[DFT (r2SCAN)] Li3Ga2AlO6 (C2/m): magnetization M = 0.00 μB/atom
[DFT (PBE)] Te (R-3m): ρ = 6.47 g/cm3, energy above the lowest-energy combination of other phases = 45 meV atom⁻¹, crystal binding energy relative to isolated atoms = 2.37 eV/atom, DOS(EF) = 0.59 per eV per atom; vs observed: Te (P3121): cohesive energy 196.73 kJ/mol (enthalpy of atomization at 298 K); Te (hexagonal-rhombohedral, P3121): density 6.24 g/cm³ (293 K)
[r2SCAN+U] Fe2O(PO4) (I4_1md): ρ = 4.11 g/cm3; vs observed: Fe2O(PO4) (Pnma): density 4.18 g/cm³ (single crystal, direct density measurement)
[DFT (r2SCAN)] Li4MgP2 (Pmm2): ρ = 1.76 g/cm3, energy above the lowest-energy combination of other phases = 46 meV atom⁻¹, crystal binding energy relative to isolated atoms = 2.91 eV/atom
[DFT (PBEsol)] CsSn2Cl5 (I4/mcm): calculated energy band gap = 2.91 eV
[DFT (r2SCAN)] BaFeNiAs2 (I-4m2), spin-restricted: ρ = 6.82 g/cm3, crystal binding energy relative to isolated atoms = 3.99 eV/atom, DOS(EF) = 1.089 per eV per atom
[r2SCAN+rVV10] LaZnNS (R3m): E_f = -1.22 eV/atom
[r2SCAN+U] TlCo2Cl6 (P-31m): magnetization M = 0.60 μB/atom
[DFT (r2SCAN)] Lu2Th3C (R-3m): E_f = -0.21 eV/atom
[DFT (r2SCAN)] Mn3Fe3BAs2 (P-62m): volume per atom = 11.9 Å³ per atom
[r2SCAN+rVV10] AcBiFe2O6 (Pmc2_1): ρ = 8.53 g/cm3
[DFT (r2SCAN)] ThMnAsN (P4/nmm): volume per atom = 19.0 Å³ per atom
[DFT (r2SCAN)] Ba2AlWO6 (Fm-3m): calculated energy band gap = 0.00 eV
[DFT (r2SCAN)] CaBeVN3 (P2_1): E_f = -1.25 eV/atom
[DFT (PBE)] RbMnF4 (P2): E_f = -2.61 eV/atom
[DFT (r2SCAN)] ThIrAl2Si (I4mm): E_f = -0.93 eV/atom
[DFT (PBE)] LaPd2 (Fd-3m): E_f = -0.79 eV/atom
[r2SCAN+rVV10] TlVO2F2 (P2_1/m): volume per atom = 15.3 Å³ per atom
[r2SCAN+U] BiCrO3 (R-3): ρ = 6.67 g/cm3, energy above the lowest-energy combination of other phases = 38 meV atom⁻¹; vs observed: BiCrO3 (perovskite, C2/c): density 8.715 g/cm³ (from unit-cell volume)
[r2SCAN0] magnesium hafnate (MgHfO3) (R3c): volume per atom = 11.2 Å³ per atom
[hybrid DFT (HSE06)] ordered CsI2.5Br0.5 (Pm): calculated energy band gap = 2.95 eV
[r2SCAN+rVV10] BaRh3O6 (C2/m): ρ = 6.16 g/cm3, crystal binding energy relative to isolated atoms = 5.12 eV/atom, DOS(EF) = 0.34 per eV per atom
[hybrid DFT (HSE06)] TlLuZr2S6 (P6_3/mcm): calculated minimum direct band gap = 2.60 eV
[DFT (r2SCAN)] LiCu3Ni4O8 (C2/m): volume per atom = 9.0 Å³ per atom
[r2SCAN+U] Fe2(PO4)(OH) (P31m): magnetization M = 0.00 μB/atom
[DFT (PBE)] TmPd2Si2 (I4/mmm) (remark: 4f moments left out): magnetization M = 0.00 μB/atom
[r2SCAN+U+rVV10] NaMnF4 (P2/c) (remark: the magnetic order is undecided): largest atom-resolved magnetic moment = 3.25 Bohr magnetons, μ0M = 0.62 T, min(E_non-FM) − EFM = 0.0 meV per magnetic atom; vs observed: NaMnF4 (P21/c): ordered moment 3.52 μB (for Mn, neutron diffraction)
[DFT (r2SCAN)] Sr2ZnO2Cl2 (I4/mmm): valence-band-edge weight projected onto oxygen p orbitals = 77 %
[DFT (r2SCAN)] rubidium niobate (RbNbO3) (Imma): magnetization M = 0.00 μB/atom
[DFT (r2SCAN)] TlSiTe2 (C2/m), no spin: ρ = 5.63 g/cm3, crystal binding energy relative to isolated atoms = 3.02 eV/atom
[HSEsol] Mg2SiSe4 (Pnma): volume per atom = 22.9 Å³ per atom
[DFT (r2SCAN)] ScCrC2 (P6_3/mmc): modulus of rigidity = 138.6 GPa, tensile modulus = 334 GPa